Calculated properties

crystal	space group	case	method	remark	result
ZrSiO4	I41/amd	vacancy of O, charge 0, atom: Si with 3 O at 1.67 to 1.68 Å, 1.4 Å from the defect	PBEsol ΔSCF on r2SCAN geometries	such values missed their lab check; the frozen core may make Si's shifts 10 to 20% too large	core-level Si 2p binding-energy shift (relative to the perfect crystal) -1.00 eV
Si	-	defect pair of substitutional Sn and substitutional Te (SnSi–TeSi), charge +2, atom: Si with 3 Si at 2.34 to 2.35 Å and 1 Te at 2.60 Å, 2.6 Å from the defect	HSE06 ΔSCF on r2SCAN geometries	such values missed their lab check; one k-point can split like atoms by about 0.3 eV; the frozen core may make Si's shifts 10 to 20% too large	core-level Si 2p binding-energy shift (relative to the perfect crystal) 1.33 eV
SiO$_2$/Si(001) interface	-	Si atom (bonded to 4 Si at 2.35 to 2.37 Å; 2.0 Å into the Si from the interface) in a stack	HSE06 ΔSCF	atoms' shifts narrowly missed their lab check; one small model of the interface; the frozen core made Si's shifts 12% too large in test molecules	core-level Si 2p binding-energy shift (relative to the mean line inside the Si) -0.01 eV
Si(001)/SiO$_2$/HfO$_2$ stack	-	Si atom (bonded to 4 Si at 2.35 to 2.36 Å; 7.2 Å into the Si from the Si/SiO2 interface at the channel's upper face) in a stack	PBEsol ΔSCF on HSE06 geometries	atoms' shifts narrowly missed their lab check; one small model of the interface; the frozen core made Si's shifts 12% too large in test molecules	core-level Si 2p binding-energy shift (relative to the mean line inside the Si) 0.00 eV; initial-state part of the Si 2p shift (relative to the mean line inside the Si) 0.00 eV; final-state (screening) part of the Si 2p shift (relative to the mean line inside the Si) 0.00 eV
4H-SiC	-	substitutional Y impurity at the Si site (YSi), 4H polytype, charge -1, on the Si site with 4 C at 1.88 to 1.89 Å, atom: Si with 4 C at 1.81 to 1.93 Å, 3.1 Å from the defect	r2SCAN ΔSCF	such values missed their lab check; the frozen core may make Si's shifts 10 to 20% too large	core-level Si 2p binding-energy shift (relative to the same site in the perfect crystal) -0.54 eV; core-level Si 2p binding-energy shift (relative to the mean over Si's sites in the perfect crystal) -0.52 eV; initial-state part of the Si 2p shift (relative to the same site in the perfect crystal) -0.53 eV; final-state (screening) part of the Si 2p shift (relative to the same site in the perfect crystal) -0.01 eV
nitrided SiO$_2$ layer on the basal faces of 4H-SiC	-	Si atom (bonded to 1 O at 1.62 Å, 2 N at 1.75 to 1.76 Å and 1 Si at 2.32 Å; 1.4 Å from the defect's centre; 2.0 Å into the amorphous SiO2 from the interface at the Si face (0001) of 4H-SiC) at an O vacancy (charge 0; 3.0 Å into the amorphous SiO2 from the interface at the Si face (0001) of 4H-SiC) in a stack	PBEsol ΔSCF on HSE06 geometries	atoms' shifts narrowly missed their lab check; one small model of the interface; the frozen core made Si's shifts 12% too large in test molecules; includes this model's interface dipole	core-level Si 2p binding-energy shift (relative to the mean line inside the 4H-SiC without the defect) 0.86 eV; initial-state part of the Si 2p shift (relative to the mean line inside the 4H-SiC without the defect) 0.29 eV; final-state (screening) part of the Si 2p shift (relative to the mean line inside the 4H-SiC without the defect) 0.57 eV
alpha-quartz SiO2	P3221	Ge on Si's site next to a vacancy of O, charge 0, atom: Si with 3 O at 1.60 to 1.62 Å and 1 Ge at 2.45 Å, 1.4 Å from the defect	HSE06 ΔSCF on r2SCAN geometries	such values missed their lab check; the frozen core may make Si's shifts 10 to 20% too large	core-level Si 2p binding-energy shift (relative to the perfect crystal) -0.11 eV
a-HfO$_2$/a-SiO$_2$ stack	-	Si atom (bonded to 3 O at 1.66 to 1.70 Å and 1 Hf at 2.86 Å; 1.4 Å from the defect's centre; 0.9 Å into the amorphous SiO2 from the interface) at an O vacancy (charge 0; 0.3 Å into the amorphous HfO2 from the interface) in a stack	r2SCAN ΔSCF on HSE06 geometries	atoms' shifts narrowly missed their lab check; one small model of the interface; the frozen core made Si's shifts 12% too large in test molecules	core-level Si 2p binding-energy shift (relative to the same atom without the defect) -1.41 eV